Computed values

PET-OMAD-S (machine-learned potential) gives Zr2InC in R3m a volume per atom of 17.9 Å3/atom.
r2SCAN predicts that Cu2HfSTe2 in C2/m has a heat of formation of -0.73 eV atom⁻¹.
In experiments on unstrained NiSi (Pnma), the band gap is 0 eV (metallic, no gap). HSE06 gives NiSi in Pmmn ([010]–[100] shear strain: +3%) a calculated bandgap of 0.00 eV.
r2SCAN+rVV10 gives Ti2ZnN in P6_3/mmc (biaxial ε∥ = +1%, (0001) plane) a volume per atom of 13.1 Å3/atom.
PBEsol gives CuCdGaS3 in Cm (biaxial ε∥ = +1.5%, (001) plane) a calculated bandgap of 0.20 eV.
PBEsol gives AgInAt4 in I-4 (+1.6% biaxial strain in the (001) plane) a strain energy per atom of 0.526 meV/atom and a mean in-plane stress (negative in compression) of 0.118 GPa.
HSE06 gives V5Zn in Cmmm (lattice parameters set to V5Au values) a calculated bandgap of 0.00 eV.
LDA predicts that Mg3CdO4 in Pmmm has a volume per atom of 10.1 Å3/atom.
r2SCAN+rVV10 predicts that NiRu3Co4 in C222 has a net spin moment of 1.20 μB/atom.
PBEsol gives Mg4LaGa3 in P4/mmm a bulk modulus B of 54 GPa.
HSE06 predicts that LaPd2Ga in P6_3/mmc has a calculated bandgap of 0.00 eV.
r2SCAN gives WNb in P42/mmc (on the lattice of WMo) a phonon resistivity ρph perpendicular to c at T = 300 K of 41.33 μΩ-cm, a c-axis resistivity due to electron-phonon scattering at 300 K of 50.76 μΩ-cm, a total EPC strength λ of 0.583 and an electronic mean free path at T = 300 K of 2.975 nm.
r2SCAN predicts that SrPt3Al2 in P6/mmm (lattice parameters set to LaPt3Al2 values) has a DOS within ~0.2 eV of EF of 0.258 states/eV per atom, a ħω_p (directional average) of 5.701 eV, a ħω_p,ab of 3.359 eV, a c-axis unscreened plasma energy of 8.656 eV, a ρ × λ (directional average) of 15.17 10⁻¹⁶ Ω m² and a resistivity–mean free path product in the basal plane of 33.73 10⁻¹⁶ Ω m².
PET-OMat-S (machine-learned potential) predicts that ScRhAu2 in P4/mmm (remark: without LO-TO splitting) has a highest phonon wavenumber at q = 0 (without LO–TO splitting) of 218 cm^-1.
PBEsol gives Sc2TaC2 in C2/c a θD^el of 547.6 K.
HISS+SOC gives TaWMoP3 in R3 a volume per atom of 14.5 Å3/atom.
r2SCAN predicts that Ra3BaO4 in Cmmm (on the lattice of Ra3SrO4) has an average nearest-neighbour interatomic distance of 2.781 Å and a mean distance between the barium site and the 6 closest atoms of 2.768 Å.
HSE06 predicts that ZrMoN in P4/nmm has a DOS within ~0.2 eV of EF of 0.312 states/eV per atom, a Voigt–Reuss–Hill shear modulus of 155.0 GPa, a VRH Young's modulus of 390.1 GPa, a C11 of 509.5 GPa, a C12 of 145.3 GPa and a C13 of 162.3 GPa.
PET-OMat-S (machine-learned potential) predicts that Y3Zn2Ga in P-3m1 has a bulk modulus B of 59 GPa.
r2SCAN+rVV10 gives Hf3PtS3Se5 in P3m1 (biaxial ε∥ = +1%, (0001) plane) (remark: without LO-TO splitting) a highest phonon wavenumber at q = 0 (without LO–TO splitting) of 316 cm^-1.
MS0 gives RhCu in P4/nmm a volume per atom of 12.5 Å3/atom.
MS0 predicts that K4ICl7 in P1 (remark: doubtful) has a mh* (harmonic average over directions) of 0.881 m₀.
PET-OMat-S (machine-learned potential) gives KRb3BeP2 in R3m a bulk modulus B of 15 GPa.
MACE-MPA-0 (machine-learned potential) gives hcp Ti (+1% axial strain in the [11-20] direction) (remark: without LO-TO splitting) a highest phonon wavenumber at q = 0 (without LO–TO splitting) of 115 cm^-1.